When lanthanum substituting for hafnium in ordered Hf₀.₅Zr₀.₅O₂ [Pc, no. 7] (polar orthorhombic phase, Hf and Zr in alternate (001) planes, charge +2, spin 3/2, about C1 symmetry, nucleus: O with 2 Hf at 2.14 to 2.19 Å, 1 O at 2.29 Å and 1 Zr at 2.31 Å, with the most spin) is calculated with HSE06 (remark: a lower, rearranged state exists; the defect's images may have set the spin's place), the site-projected net spin of p character (PAW sphere) is 0.524 electrons.
We ran harmonic transition-state theory on rev-vdW-DF2 on conversion of surface-bound cyclo[CCH(O)CH₂CH₂CCHCH₂CH] to cyclo[CCH(O)CH₂CH₂CCHCHCH] by O adatoms, with OH* as co-product, on Rh(211) (remark: this method missed its lab check on barriers) and found that its log10 k_fwd (s⁻¹ per site, unit coverages) at 200 °C is -0.7, its log10 k_fwd (s⁻¹ per site, unit coverages) at 300 °C is 1.7, its log10 k_fwd (s⁻¹ per site, unit coverages) at 400 °C is 3.4 and its log10(k_rev/s⁻¹) at 300 °C, per site at unit coverages is -5.4.